First-principles data

formula, symmetry, case, theory, vacuum work function [eV]
PtPb4(101) surface, #125, 4.4-Å-thick slab, PBE, 3.87